First-principles data

| formula | case | functional | remark | TS energy shift, covered minus clean surface, gas-referenced [eV] |
|---|---|---|---|---|
| dissociation of adsorbed Mo(CH₂CHCHCH₂)₃ into adsorbed Mo(CH₂CHCHCH₂)₂(CH₂CHCCH₂) and H on CO-precovered Mo(110) (9.1 CO per nm²) | slab area 1.75 × 10⁻¹⁴ cm² per cell | rev-vdW-DF2 | this method missed its lab check on clean surfaces' barriers; it binds differently on the clean surface | 5.80 |